First-principles data

crystal; system; functional; remark; log10 k_fwd (k_fwd in s⁻¹, adsorbed reactant) at 250 °C
methylated amorphous SiO2 (a model of SiOCH), with 2.8 Si-CH3 and 1.4 OH per nm², carrying the product of O-H* + Mo(cht)(CO)3 → O-Mo(CO)3(cht·H)*; reaction Mo(CO)3(cht·H)* + H2 → MoH(CO)3(cht·H)* + H* (with that H on an atom that held the fragment), lateral cell area 1.45 nm², under 10 Pa of gas; transition-state theory on optB88-vdW//r2SCAN+rVV10; "not checked against measurements; a higher saddle may lie on the way; one patch of a glass that a learned potential made; the precursor's own reaction is doubtful; the slab may have a lower form; with estimated vibrations"; 0.4
Si0.5Ge0.5(100) whose mixed Si-Ge dimers bear OH on Si and H on Ge, on alternating sides of the row; reaction Ge-H* + Hf(NMe2)4 → Ge-Hf(NMe2)3* + HNMe2 (Hf(NMe2)4 = tetrakis(dimethylamido)hafnium), lateral cell area 1.22 nm², under 10 Pa of gas; transition-state theory on HSE06-D3(BJ)//r2SCAN+rVV10; "r2SCAN+rVV10 missed its lab check on sticking probabilities; one random arrangement of the alloy; with estimated vibrations"; 7.3
clean Cu(111); "reaction Ru(PhEt)(Et-chd) → Ru(PhEt)* + Et-chd* (Ru(PhEt)(Et-chd) = (1-ethyl-1,4-cyclohexadiene)(ethylbenzene)ruthenium) at a full inhibitor layer of acetylacetone (enol) (bound by Hacac → C5H7O2* + ½ H2; 2.7 per nm²), lateral cell area 1.48 nm², under 10 Pa of gas"; transition-state theory on optB88-vdW//r2SCAN+rVV10; "not checked against measurements; a spectator ligand has slipped on or left its metal; an unconfirmed saddle; the inhibitors move aside, over an unknown barrier; with estimated vibrations"; -8.0
bare W(110); "reaction Hf(NMe2)4 → Hf(NMe2)3* + NMe2* (Hf(NMe2)4 = tetrakis(dimethylamido)hafnium) at a full inhibitor layer of imidazole (bound by imidazole → C3H3N2* + ½ H2; 6.1 per nm²), less one molecule per cell,, 1.48 nm² cell, gas at 10 Pa"; transition-state theory on rev-vdW-DF2//r2SCAN+rVV10; "not checked against measurements; the inhibitors move aside, over an unknown barrier; with estimated vibrations"; -18.9